orthorhombic CrY3S6 (space group Pnnm, #58), at 600 kelvin; r2SCAN; median heat-carrier speed in the most thermally conductive direction 2.2 km/s; median τ of heat-carrying phonons along the κ_max direction 2.2 ps
orthorhombic AlInS3 (space group Cmc21, #36), at 300 kelvin; r²SCAN+rVV10; median heat-carrier speed in the most thermally conductive direction 2.1 km/s; median τ of heat-carrying phonons along the κ_max direction 6.6 ps
rhombohedral GaSiTe (space group R-3m, #166), at 600 kelvin; r²SCAN+rVV10; median heat-carrier speed in the most thermally conductive direction 1.8 km/s; median τ of heat-carrying phonons along the κ_max direction 35 ps
monoclinic MoSeCl3 (space group C2/c, #15), at 300 kelvin; r²SCAN+U+rVV10; median heat-carrier speed in the most thermally conductive direction 2.2 km/s; median τ of heat-carrying phonons along the κ_max direction 9.8 ps
trigonal Al2Mg2Te2Se3 (space group P-3m1, #164), at 300 kelvin; r²SCAN+rVV10; median velocity of phonons carrying heat along the worst-conducting direction 1.1 km/s; median lifetime of heat-carrying phonons along the direction of lowest thermal conductivity 51 ps
monoclinic V3KO8 (space group P21/m, #11), at 300 kelvin; r2SCAN; median heat-carrier speed in the most thermally conductive direction 2.5 km/s; median τ of heat-carrying phonons along the κ_max direction 5.4 ps
gamma-FeO2H (space group Cmc21, #36), at 300 kelvin; r²SCAN+U+rVV10; median velocity of phonons carrying heat along the worst-conducting direction 2.3 km/s; median lifetime of heat-carrying phonons along the direction of lowest thermal conductivity 24 ps
monoclinic PdSiSe3 (space group C2/m, #12), at 600 kelvin; r²SCAN+rVV10; median velocity of phonons carrying heat along the worst-conducting direction 0.88 km/s; median lifetime of heat-carrying phonons along the direction of lowest thermal conductivity 13 ps
SrMgO2 (space group Pnma), at 300 K; r2SCAN; median heat-carrier speed in the most thermally conductive direction 2.5 km/s; median τ of heat-carrying phonons along the κ_max direction 3.8 ps
rhombohedral CoGeTe3 (space group R-3, #148), at 600 kelvin; r²SCAN+rVV10; median heat-carrier speed in the most thermally conductive direction 2.1 km/s; median τ of heat-carrying phonons along the κ_max direction 22 ps
NaInO2 (space group R-3m), at 600 K; r2SCAN; median heat-carrier speed in the most thermally conductive direction 2.7 km/s; median τ of heat-carrying phonons along the κ_max direction 3.0 ps
monoclinic AlGa2Te3 (space group C2/m, #12), at 300 kelvin; r²SCAN+rVV10; median heat-carrier speed in the most thermally conductive direction 1.4 km/s; median τ of heat-carrying phonons along the κ_max direction 30 ps